| Crystal | Symmetry | Case | Method | Calculated direct band gap [eV] |
|---|---|---|---|---|
| GeSb2SeTe3 | R3m | - | DFT-HSE06 | 0.417 |
| Ga6P5As (100) | C2 | 5.9 Å film | HSE06@PBE | 1.004 |